CCCC on the Co/Si-terminated (100) surface of CoSi by RPBE//rev-vdW-DF2 (remark: the same calculation in rev-vdW-DF2 missed its lab check) -> formation energy (against CH4(g) and H2(g)) 9.10 eV
Cl occupying the oxygen site in a-InGaZnO₄ cooled from the melt at 3 K/ps, EF = E_CBM, chemical potentials from ½Cl₂ and ½O₂, O site with bonds of 1.85 Å to Ga, 1.96 Å to Zn, and 2.16 and 2.38 Å to In before substitution by HISS (remark: a learned potential made the glass; not checked against measurements; one site in one model) -> formation energy (charge +1) 3.46 eV, formation energy (charge -1) 4.31 eV
SiHCl adsorbate on Co(0001) by rev-vdW-DF2 (remark: this method missed its lab check; some starts fell apart, so it may be short-lived) -> formation energy (against SiH4(g), HCl(g) and H2(g)) -1.94 eV
CH₂C(C)CH₂ adsorbate on Ru(10-11) by r2SCAN+rVV10//rev-vdW-DF2 (remark: the same calculation in rev-vdW-DF2 missed its lab check) -> formation energy (against CH4(g) and H2(g)) 2.95 eV
CCHCH₂CHC adsorbate on Ir(111) by optB88-vdW//rev-vdW-DF2 (remark: the same calculation in rev-vdW-DF2 missed its lab check) -> formation energy (against CH4(g) and H2(g)) 3.92 eV
Ru(CH₃NC(CH₃)NCH₂)* on Al-terminated RuAl(100) by r2SCAN+rVV10//rev-vdW-DF2 (remark: the same calculation in rev-vdW-DF2 missed its lab check) -> formation energy (against Ru(s), CH4(g), NH3(g) and H2(g)) 4.98 eV
OH adsorbed on Mo(110) precovered with 1.7 PhEt per nm², 1.75 nm² cell, PhEt: ethylbenzene by rev-vdW-DF2 (remark: this method missed its lab check on clean surfaces; the search may have missed a lower arrangement of the layer) -> formation energy (against H2O(g) and H2(g)) -1.23 eV
CCHC on Rh(111) with 4.0 preadsorbed N atoms per nm², simulation cell of 1.01 nm² in the surface plane by rev-vdW-DF2 (remark: this method missed its lab check on clean surfaces) -> formation energy (against CH4(g) and H2(g)) 4.40 eV, change in adsorption energy from the clean surface (positive if weaker) 0.55 eV
(CH₃)₃CN surface species on an WSi₂(112) slab (tetragonal, Si-terminated) by RPBE//rev-vdW-DF2 (remark: the same calculation in rev-vdW-DF2 missed its lab check) -> formation energy (against CH4(g), NH3(g) and H2(g)) 3.66 eV
CH3NHCH2CH adsorbed on Ni(111) by optB88-vdW//rev-vdW-DF2 (remark: the same calculation in rev-vdW-DF2 missed its lab check) -> formation energy (against CH4(g), NH3(g) and H2(g)) 2.22 eV
Ta(NH)Cl₃ adsorbed on the N termination of epsilon-TaN(10-11) by r2SCAN+rVV10//rev-vdW-DF2 (remark: the same calculation in rev-vdW-DF2 missed its lab check; some starts fell apart, so it may be short-lived) -> formation energy (against Ta(s), HCl(g), NH3(g) and H2(g)) -7.71 eV
CH3C(CH)CH2 adsorbed on Al-terminated Al3Ta(110) by r2SCAN+rVV10//rev-vdW-DF2 (remark: the same calculation in rev-vdW-DF2 missed its lab check) -> formation energy (against CH4(g) and H2(g)) 4.30 eV